{"formula": "amorphous hydrogenated silicon with 10 at.% hydrogen content (simulated as H12Si108)", "case": "reaction Si-Si + H2S → Si-SH + H-Si of one molecule with one Si-Si bond, at one 2.39 Å bond picked for a low transition state, with the attacked Si bonded to 4 Si, and the leaving Si to 4 Si at angles of 94°, 120° and 124° to the bond", "xc": "transition-state theory on r2SCAN+rVV10", "remark": "not checked against measurements; a learned potential made the glass; other bonds change too; some cells of the glass have a lower form; may be several orders of magnitude too high; no tunnelling or back reaction", "log10 of the reaction rate per bond in s⁻¹ at 25 °C, in equilibrium with the gas at 1 bar": -7.7}
{"formula": "La2Si2O7 in the amorphous state", "case": "reaction Si-O + NH3 → Si-NH2 + H-O of one molecule with one Si-O bond, at one 1.64 Å bond picked for a low product, with the attacked Si bonded to 4 O, and the leaving O to 1 Si and 2 La at angles of 86° and 165° to the bond", "xc": "transition-state theory on r2SCAN+rVV10", "remark": "not checked against measurements; a learned potential made the glass; other bonds change too; the search is unsure in glasses with a metal; rough, as the saddle's unstable mode wasn't resolved; no tunnelling or back reaction", "log10 of the reaction rate per bond in s⁻¹ at 400 °C, in equilibrium with the gas at 1 bar": -9.3, "log10 of the reaction rate per bond in s⁻¹ at 900 °C, in equilibrium with the gas at 1 bar": -3.4}